Computed values

- cubic silica in I-43m: an optimally tuned hybrid computed band gap 10.36 eV [measured: SiO2 (quartz, P3121): band gap 9.0 eV (approximate)]
- orthorhombic Ni8Si2Zn in Immm: r2SCAN net magnetic moment 0.00 μB per atom
- tetragonal Br4KTl (001) surface in I4_1/a: r²SCAN+rVV10 ionization potential 7.28 eV
- monoclinic Ca2MnO6Os in P2_1/c: r²SCAN+U gain of the lowest order found, collinear or not, over the try's own 0.0 meV per magnetic atom, gain of a non-collinear order with the crystal held 0.0 meV per magnetic atom, gain of a non-collinear order over the lowest collinear one 0.0 meV per magnetic atom, gain of a non-coplanar order over the lowest flat or collinear one 0.0 meV per magnetic atom, lead of the lowest order, collinear or not, over parallel spins 95 meV per magnetic atom, magnetisation with spins free to turn 0.00 T
- Y3B in Cmcm: r2SCAN formation energy -0.14 eV per atom
- monoclinic gallium(I) selenide in P2_1/c: r²SCAN+rVV10 volume 22.9 Å³ per atom
- cubic perovskite CuLaO3 (221) surface: r2SCAN surface energy 1.46 J/m²
- Be4BO4N in Cmc21: r2SCAN net magnetic moment 0.00 μB per atom
- monoclinic CrGa3Te6 in Cm: r²SCAN+rVV10 volume 31.0 Å³ per atom
- monoclinic HfO5W in P2_1/c, non-spin-polarized: r²SCAN+rVV10 computed least direct gap 3.41 eV
- wurtzite magnesium telluride in P6_3mc, gap: G0W0, wavelength: 589, thickness: 500: r²SCAN+rVV10 with independent particles and G0W0's gap, where absorption reaches 1 per μm photon energy at which absorption reaches 1 per μm 4.16 eV
- rhombohedral Al4Mg2SSe7 in R3m: r2SCAN volume 24.3 Å³ per atom
- monoclinic Co3MgZn2 in C2/m: r2SCAN formation energy -0.03 eV per atom
- tetragonal BaCu2O3 in I4_1/amd: r²SCAN+U largest atomic moment 0.61 μB, magnetisation 0.00 T, lead of parallel spins over the best other order -35 meV per magnetic atom
- tetragonal CrF6Nb in I4/mmm: r²SCAN+U bulk modulus 66 GPa
- tetragonal Al9P in P4/m: r2SCAN density 2.89 g/cm³, energy above competing phases 212 meV/atom, cohesive energy 3.51 eV/atom, states at Fermi level 0.33 per eV per atom